Y3Pd2Ga7 in R-3m, No. 166 was studied in MACE-MPA-0 (machine-learned potential), where its shear modulus (Hill average) equals 41.49 GPa, its Young's modulus (Hill average) equals 106.0 GPa, its elastic constant C11 equals 135.1 GPa, its elastic constant C12 equals 49.95 GPa, its elastic constant C13 equals 49.28 GPa and its elastic constant C33 equals 148.5 GPa.
Ta2Mo2AgCu3 in P4mm was studied in SG4, where its density of states within about 0.2 eV of the Fermi level equals 0.811 states/eV per atom.
Within hybrid DFT (HSE06), K2PdS2 in Cmc2_1, No. 36 is found to have a calculated band gap of 2.32 eV.
Within DFT (r2SCAN), LiTiRhSn in F-43m, No. 216 (remark: without LO-TO splitting) is found to have a highest zone-center phonon frequency of 413 cm-1.
GeSn4S7Se3 in P3m1 was studied in r²SCAN+rVV10, where its volume equals 23.3 Å³/atom.
GeSSe in Ima2, No. 46 (on the lattice of SiSSe) was studied in r²SCAN+rVV10, where its calculated band gap equals 1.46 eV.
LiZn2AlSe4 in I-4 was studied in DFT (PBEsol), where its volume equals 22.4 Å³/atom.
Within BEEF-vdW, Au6Si in P4/mmm (remark: doubtful) is found to have a density of states within about 0.2 eV of the Fermi level of 0.322 states/eV per atom.
Fe3PtNi4 in Pmmm, No. 47 (-1% uniaxial strain along [100]) was studied in PET-OMat-S (machine-learned potential), where its energy relative to the unstrained cell equals 0.954 meV/atom and its uniaxial stress, positive in tension equals -2.587 GPa.
KGaSnS4 in I-4 was studied in DFT (PBEsol), where its shear modulus (Hill average) equals 9.93 GPa, its Young's modulus (Hill average) equals 25.33 GPa, its elastic constant C11 equals 42.84 GPa, its elastic constant C12 equals 10.04 GPa and its elastic constant C13 equals 12.16 GPa.
Within OFR2, MgHfNbC in P2/m, No. 10 is found to have a formation energy of -0.45 eV/atom.
MgSn2O3 in P4mm, No. 99 was studied in rev-vdW-DF2, where its density equals 4.773 g/cm³, its mean distance to the nearest neighbour equals 2.116 Å, its lattice constant a equals 3.870 Å, its lattice constant c equals 14.39 Å and its mean distance from the Mg site to its 4 nearest neighbours equals 1.993 Å.